{"compound": "monoclinic ordered CaZn0.5Cd0.5P", "space_group": "P2/m", "system": "(2+2) SL", "method": "r2SCAN meta-GGA", "photon energy at which the absorption coefficient reaches 10 μm⁻¹ [eV]": 2.110, "reflectance R at λ = 589 nm [%]": 39.98, "refractive index at 589 nm": 4.390, "589 nm extinction coefficient": 0.454, "refractive index at 193 nm": 1.172, "193 nm extinction coefficient": 1.728}
{"compound": "scheelite-type hafnium germanate", "method": "r2SCAN meta-GGA", "photon energy at which the absorption coefficient reaches 10 μm⁻¹ [eV]": 5.371, "reflectance R at λ = 589 nm [%]": 12.44, "refractive index at 589 nm": 2.090, "589 nm extinction coefficient": 0.000, "refractive index at 193 nm": 2.636, "193 nm extinction coefficient": 0.413}
{"compound": "orthorhombic ordered Sn0.5Ge0.5O2", "space_group": "Cmmm", "method": "GGA-PBEsol", "photon energy at which the absorption coefficient reaches 10 μm⁻¹ [eV]": 3.568, "reflectance R at λ = 589 nm [%]": 15.40, "refractive index at 589 nm": 2.282, "589 nm extinction coefficient": 0.133, "refractive index at 193 nm": 2.411, "193 nm extinction coefficient": 0.656}
{"compound": "Rb2Sn2AsBi", "space_group": "P3m1", "method": "r2SCAN meta-GGA", "photon energy at which the absorption coefficient reaches 10 μm⁻¹ [eV]": 1.480, "reflectance R at λ = 589 nm [%]": 38.55, "refractive index at 589 nm": 3.842, "589 nm extinction coefficient": 1.250, "refractive index at 193 nm": 0.838, "193 nm extinction coefficient": 1.425}
{"compound": "tetragonal perovskite lead titanium oxide", "method": "DD-PBE0", "photon energy at which the absorption coefficient reaches 10 μm⁻¹ [eV]": 4.764, "reflectance R at λ = 589 nm [%]": 16.98, "refractive index at 589 nm": 2.402, "589 nm extinction coefficient": 0.000, "refractive index at 193 nm": 2.918, "193 nm extinction coefficient": 1.623, "measured": "refractive index = 2.668 (ceramic, at 633 nm)"}
{"compound": "tetragonal ordered SrMg0.5Zn0.5PF", "space_group": "P-4m2", "system": "(1+1) SL", "method": "mBEEF", "photon energy at which the absorption coefficient reaches 10 μm⁻¹ [eV]": 3.490, "reflectance R at λ = 589 nm [%]": 20.67, "refractive index at 589 nm": 2.667, "589 nm extinction coefficient": 0.000, "refractive index at 193 nm": 1.256, "193 nm extinction coefficient": 2.183}
{"compound": "Ga4Se4TeS", "space_group": "Pmm2", "system": "2 + 2 superlattice", "method": "r2SCAN meta-GGA", "photon energy at which the absorption coefficient reaches 10 μm⁻¹ [eV]": 3.002, "reflectance R at λ = 589 nm [%]": 21.83, "refractive index at 589 nm": 2.754, "589 nm extinction coefficient": 0.000, "refractive index at 193 nm": 2.026, "193 nm extinction coefficient": 1.978}
{"compound": "tetragonal B2AsP", "space_group": "P-4m2", "system": "(2+2) SL", "method": "GGA-PBEsol", "photon energy at which the absorption coefficient reaches 10 μm⁻¹ [eV]": 3.355, "reflectance R at λ = 589 nm [%]": 29.68, "refractive index at 589 nm": 3.393, "589 nm extinction coefficient": 0.008, "refractive index at 193 nm": 2.466, "193 nm extinction coefficient": 3.646}
{"compound": "tetragonal GeS2 (germanium(IV) sulfide)", "space_group": "P4_2/nmc", "method": "rev-vdW-DF2", "photon energy at which the absorption coefficient reaches 10 μm⁻¹ [eV]": 3.034, "reflectance R at λ = 589 nm [%]": 24.94, "refractive index at 589 nm": 2.980, "589 nm extinction coefficient": 0.202, "refractive index at 193 nm": 1.952, "193 nm extinction coefficient": 1.969, "measured": "GeS2 (amorphous): refractive index = 2.2 (at 589 nm)"}
{"compound": "hexagonal KScO2", "space_group": "P6_3/mmc", "method": "mBJ", "photon energy at which the absorption coefficient reaches 10 μm⁻¹ [eV]": 5.823, "reflectance R at λ = 589 nm [%]": 8.779, "refractive index at 589 nm": 1.842, "589 nm extinction coefficient": 0.000, "refractive index at 193 nm": 2.054, "193 nm extinction coefficient": 0.747}
{"compound": "BaMg2Sb2", "space_group": "I4/mmm", "method": "PBE0", "photon energy at which the absorption coefficient reaches 10 μm⁻¹ [eV]": 2.764, "reflectance R at λ = 589 nm [%]": 31.00, "refractive index at 589 nm": 3.512, "589 nm extinction coefficient": 0.058, "refractive index at 193 nm": 1.071, "193 nm extinction coefficient": 2.418}
{"compound": "Sr2SiGeO6", "space_group": "Pmma", "system": "2 + 2 superlattice", "method": "SCAN", "photon energy at which the absorption coefficient reaches 10 μm⁻¹ [eV]": 6.222, "reflectance R at λ = 589 nm [%]": 11.90, "refractive index at 589 nm": 2.054, "589 nm extinction coefficient": 0.003, "refractive index at 193 nm": 2.184, "193 nm extinction coefficient": 0.175}